Simulation summary

Calculations on rhombohedral TlRhF$_6$ (R$\bar{3}$) with PBEsol (remark: doubtful) yield a reciprocal of the direction-averaged inverse hole effective mass of 5.490 mₑ.
With PBEsol+DMFT, we obtain for Ti3Mo3Ge2Si (P-62m) a largest local d moment surviving at long times in the paramagnet of 0.153 μB, a largest instantaneous d-shell moment m$_{inst}$ of 1.754 μB and a mass enhancement m*/m of 1.149.
With SCAN, we obtain for orthorhombic ordered Sn$_{0.5}$Si$_{0.5}$O$_2$ (Cmmm) (pressure: 10 GPa) an average volume per atom of 9 Å3/atom.
Calculations on trigonal BaFeSO$_6$ (P312) with SevenNet-l3i5 (machine-learned potential) yield an average volume per atom of 14 Å3/atom.
Calculations on triclinic ordered LiIn$_{0.5}$Al$_{0.5}$Se$_{0.5}$S$_{1.5}$ (P1) (-0.8% (001) biaxial strain) with PBEsol yield a strain energy per atom of 0.335 meV per atom and an average in-plane stress (tensile positive) of -0.313 GPa.
With r2SCAN, we obtain for trigonal KHf$_2$N$_3$ (P$\bar{3}$m1) a ΔE$_f$ of -1.7 eV per atom.
With PBEsol, we obtain for Ta2O5 (Cmmm) (+2.4% biaxial strain in the (100) plane) a strain energy per atom of 23.33 meV per atom and an average in-plane stress (tensile positive) of 10.88 GPa.
With MGGAC, we obtain for trigonal ordered In$_{0.25}$Al$_{0.75}$Sb$_{0.5}$P$_{0.5}$ (P3m1) (uniaxial strain ε = +0.5% along [1$\bar{1}$00]) a calculated E$_g$ of 1.2 eV.
With PBEsol, we obtain for YC (Cmcm) (on the lattice of YB) (remark: without LO-TO splitting) a highest-frequency Γ mode without LO–TO splitting of 526 cm-1.
With rVV10, we obtain for cubic MgTiAuLi (F$\bar{4}$3m) an electron effective mass of 0.74 mₑ.
With HSE06, we obtain for TaRu3 (P63/mmc) a density of states N(E) averaged over approximately E$_F$ ± 0.2 eV of 0.784 states/eV per atom.
With r²SCAN0, we obtain for tetragonal In$_2$AlAs$_2$Sb (I$\bar{4}$m2) (pressure: 1.5 GPa) a calculated E$_g$ of 1.7 eV.
Calculations on orthorhombic RbKAlF$_5$ (Pmmm) (applied [010]–[100] shear of +1.5%) with LDA yield a strain energy per atom of 0.219 meV per atom and a stress in shear of 0.286 GPa.
With SevenNet-0 (machine-learned potential), we obtain for hexagonal Y$_2$Ni$_2$Te (P$\bar{6}$m2) (+1% (0001) biaxial strain) an average volume per atom of 23 Å3/atom.
Calculations on cubic BNbO$_4$ (F$\bar{4}$3m) with HSE06 yield a calculated E$_g$ of 6.2 eV.
With PBEsol, we obtain for YBiO2S (P3m1) a lowest ω$_{opt}$(Γ) (< 0 if imaginary) of 95.48 cm-1, a mean high-frequency relative permittivity of 7.422, a direction-averaged n(0) of 2.724 and a birefringence (n$_e$ − n$_o$) of 0.000.
With LDA, we obtain for tetragonal Nb$_2$IrPt$_5$ (I4/mmm) (ε = -3% along [100], all other strain components zero) a calculated E$_g$ of 0.0 eV.
Calculations on Ge3S5Se (Cm) with r2SCAN (remark: doubtful: it includes the strain energy of another functional's geometry) yield a ΔE$_f$ of -0.2 eV per atom.
With PBEsol, we obtain for rhombohedral ordered Zr$_{0.5}$Ti$_{0.5}$As (R$\bar{3}$m) an elastic modulus C$_{13}$ of 101.2 GPa, an elastic modulus C$_{33}$ of 179.8 GPa, an elastic modulus C$_{44}$ of 104.3 GPa, a Drude plasma energy ħω_p averaged over directions of 4.724 eV, a bare in-plane plasma frequency ω$_p$,ab of 4.678 eV and a c-axis Drude plasma frequency of 4.815 eV.
With r2SCAN, we obtain for tetragonal ordered In$_{0.5}$Ga$_{0.25}$Al$_{0.25}$N (P$\bar{4}$2m) (-2% (001) biaxial strain) a strain energy per atom of 7.360 meV per atom and an average in-plane stress (tensile positive) of -4.473 GPa.
With PBEsol+DMFT, we obtain for Ta2Nb2GeSi (P4mm) a calculated E$_g$ of 0.0 eV.
Calculations on rhombohedral In$_5$N$_2$As$_3$ (R3m) (pressure: 3 GPa) with r2SCAN yield a density of states N(E) averaged over approximately E$_F$ ± 0.2 eV of 0.085 states/eV per atom.
Calculations on orthorhombic Ba$_2$SrO$_3$ (Immm) with HSE06 yield a calculated lowest direct bandgap of 3.557 eV.
Calculations on trigonal Ti$_3$VGa$_2$N$_2$ (P3m1) with rev-vdW-DF2 (remark: doubtful: it includes the strain energy of another functional's geometry) yield a ΔE$_f$ of -1.2 eV per atom.